Computed values

We ran LAK on r2SCAN geometries on a Zn atom (bonded to 3 O and 1 H; to 4 O without the defect; 1.71 Å from the defect) at an O vacancy holding one H (charge +1; as H on metal; the missing O was bonded to 4 Zn; nearest metals Zn at 1.9 Å, Zn at 2.0 Å, Zn at 2.1 Å, Zn at 3.1 Å and Zn at 3.1 Å) in amorphous In-Zn-O with In:Zn = 1:5 (remark: such values missed their lab check; a learned potential made the glass; the sign means little, as η is near 1) and found that its ⁶⁷Zn quadrupolar coupling constant C_Q is -12.9 MHz. We ran PBEsol (partly with r2SCAN force constants) + T-matrix and Boltzmann transport on Mo on In's site in wurtzite InN (P63mc) (charge +3, no free-carrier scattering, 1e20 defects/cm³) (remark: the same calculation in r2SCAN missed its lab check on dopants that give free carriers; the defect's scattering is probably a little low; the change in the bonds probably reaches beyond the atoms calculated; from a small supercell, whose images affect the defect strongly; the host's gap nearly or wholly closes in this functional) and found that its average phonon-defect scattering rate at 0.5 THz is 0.025 ns⁻¹, its average phonon-defect scattering rate at 1 THz is 0.43 ns⁻¹, its average phonon-defect scattering rate at 1.5 THz is 2.7 ns⁻¹, its average phonon-defect scattering rate at 2 THz is 11 ns⁻¹, its average phonon-defect scattering rate at 3 THz is 66 ns⁻¹ and its average phonon-defect scattering rate at 4 THz is 86 ns⁻¹. We ran DD-r2SCAN on the S-N pair (S_{O}–N_{O}) in monoclinic HfO₂ (P2₁/c) (in its lowest form at each charge) (remark: not checked against measurements) and found that its algebraically smallest eigenvalue of Pij, the elastic dipole tensor, in the -1 charge state with EF at the valence-band edge (positive if the crystal expands) is -0.2 eV, its P2 (principal elastic dipole components ordered P1 ≤ P2 ≤ P3, positive = expansive), q = -1, EF = E_VBM is 12.3 eV and its highest principal component of the elastic dipole tensor, P_max (charge state -1, Fermi level at the valence band maximum, positive for expansion of the host) is 25.3 eV. We ran ωB97M-V/SMD//B3LYP-D4 with no outer waters on the aqueous equilibrium [MoO4]²⁻ + C7H6O3 ⇌ [MoO3(C7H4O3)(H2O)]²⁻ (ligand, in any protonation state: salicylate) (remark: not checked against measurements, and ωB97M-V/SMD's mean absolute error on binding constants is 9.3 log units) and found that its logarithmic equilibrium constant log K at 25 °C is 0.0 and its standard reaction free energy ΔG° at 25 °C is 0.0 kJ/mol. We ran GGA-PBEsol on randomly placed Br atoms on Mo sites in Mo (Im3̄m) (6.0 per 100 lattice sites) and found that its root mean square deviation (RMSD) of atomic positions from the lattice sites is 0.06 angstrom and its max. principal strain vs. ideal crystal of equal volume, any cell, ±2 % points is 0.1 %. When layered hexagonal Zn₀.₆₇Mg₀.₃₃O, held flat, with In substituted on 12.5% of cation sites and 6.25% of cation sites left vacant for charge compensation (stress-free, one quasi-random Zn23Mg16In6O48 cell) is calculated with r2SCAN+rVV10 (remark: not checked against measurements), the unit-cell parameter a is 3.489 angstrom and the c-axis lattice parameter is 4.374 angstrom. We ran r2SCAN molecular dynamics on the recoil ejection of NH3 from the surface of surface obtained by adding 16.8 H atoms per nm² to the bare (100) face of TiN (kick along the outward normal to the group NH3 as a whole, which has 1 N-Ti bond to the surface and whose N lies 0.49 Å below the highest atom, 0.71 nm² cell at 0 K, one trajectory after a recoil of 1.636 eV) (remark: may be off, as the trajectory didn't conserve energy well) and found that its mag. moment on the NH₃ (atomic spheres, 13.3 fs) is 0.00 Bohr magnetons, its mag. moment on the NH₃ (atomic spheres, 28.3 fs) is 0.00 Bohr magnetons, its mag. moment on the NH₃ (atomic spheres, 49.3 fs) is 0.00 Bohr magnetons, its mag. moment on the NH₃ (atomic spheres, 76.3 fs) is 0.00 Bohr magnetons and its mag. moment on the NH₃ (atomic spheres, 106.3 fs) is 0.00 Bohr magnetons. When RhCl(CO)₂ on CH₃-precovered Rh(211) (7.5 CH₃/nm²) (1.07 nm² cell) is calculated with RPBE//rev-vdW-DF2 (remark: the same calculation in rev-vdW-DF2 missed its lab check on clean surfaces; the layer rearranges into a higher form than its reference, and a lower one may exist), the adsorption energy ΔE_ads (exothermic negative) is 0.96 eV. When an additional He atom in a-Ti₄₂Si₈N₅₀ (in one cell, at the most stable site, with nearby atoms Ti 2.34, N 2.52, N 2.80 Å away) is calculated with r²SCAN (remark: a most stable site has a host atom moved to another place, and a lower one may have been missed; a learned potential made the glass), the Bader charge on He is -0.05 e, the approximate partial volume of He is 2.5 Å^3 and the maximum host-atom displacement (Si atom) is 1.61 angstrom. We ran harmonic transition-state theory on optB88-vdW//rev-vdW-DF2 on the bond-breaking step that turns adsorbed IrH(PF₃)₄ into adsorbed Ir(PF₃)₄ plus hydrogen adatom on Al/Ir-terminated IrAl(110) (remark: the same calculation in rev-vdW-DF2 missed its lab check on barriers; the barrier may be far too high, as the top wasn't joined to the reactant; no saddle, as the path falls straight to the products; further bonds break past the saddle) and found that its base-10 logarithm of the forward reaction rate constant in s⁻¹ at 200 °C is 5.7, its base-10 logarithm of the forward reaction rate constant in s⁻¹ at 300 °C is 7.0, its base-10 logarithm of the forward reaction rate constant in s⁻¹ at 400 °C is 7.8, its log10 of the backward rate constant in site⁻¹ s⁻¹ at 300 °C and unit coverages is -1.3 and its log10 of the fraction of gas-phase collisions with the surface that lead to reaction at 300 °C is -4.4. When a single Ru adatom on α-cristobalite SiO2(101) with 2.4 OSiMe3 and 2.4 OH per nm² (unreacted with the surface) is calculated with r2SCAN+rVV10 (remark: this method missed its lab check; rests on an intact structure that is metastable against reacting with the surface), the energy gain on adsorption of an isolated atom, E(slab) + E(free atom) − E(adatom/slab) is 0.92 eV. When atomic boron overlayer on the iridium (100) surface (1.19 nm² cell) is calculated with RPBE//rev-vdW-DF2 (remark: the surface itself rearranges; may be far too high, as forms that rebuild the surface were set aside), the adlayer formation energy per adsorbate at 19.3/nm², with gaseous BH₃ and H₂ as reference states is -1.46 eV. When the band of the skeletal bend at Mo bonded to Cl and four O (mixed with the skeletal bend at Ga bonded to Cl and three O; one mode per cell) at the reacting site after the step MoO2Cl2 → MoO2Cl* + Cl* on pristine β-Ga₂O₃(010) (1.4 nm² cell) is calculated with r2SCAN+rVV10 (remark: not checked against measurements; other bonds also changed, which the equation doesn't show; the product may have lower forms; less sure, as it couples to atoms that were held), the absolute IR intensity A per cell (E-field perpendicular to the surface) is 17 km/mol. We ran LAK on r2SCAN geometries on a Ga atom (bonded to 4 O; 4.00 Å from the defect) at an O vacancy holding two H (charge 0; as two H on metals; the missing O was bonded to 2 Ga and 2 Zn; nearest metals Ga at 2.2 Å, Ga at 2.4 Å, Zn at 2.5 Å, Zn at 2.6 Å and Ga at 3.6 Å) in amorphous Ga-Zn-O with Ga:Zn = 2:1 (remark: such values missed their lab check; a learned potential made the glass; the sign means little, as η is near 1) and found that its ⁷¹Ga quadrupolar coupling constant C_Q is 11.4 MHz. We ran ωB97M-V//ωB97X-D3(BJ) on the gas-phase dissociative ionization e⁻ + Hf(SiCl3)(NMe2)3 → Hf(NMe2)3 + SiCl3⁺ + 2 e⁻ (remark: not checked against measurements) and found that its 0 K thermochemical limit for the reaction is 11.42 eV. We ran optB86b-vdW on r2SCAN geometries on dissolved Os in RuSi (Pm3̄m) (rich limits set by the pure elements or spontaneous vacancies, ignoring other compounds) (remark: the same calculation in r2SCAN missed its lab check; this route is in doubt) and found that its Ru-rich equilibrium activation enthalpy of diffusion via V_Ru, with its most stable site as the zero of energy is 5.61 eV and its equilibrium Ea for Ru-vacancy-assisted diffusion from the ground-state site, Si-rich is 5.01 eV.